First-principles data

[DFT-PBE] SnPbSTe [R3m], -1.2% biaxial strain in the (11-20) plane: ΔE vs. the undeformed cell = 1.674 meV atom⁻¹, average in-plane stress (tensile positive) = -0.878 GPa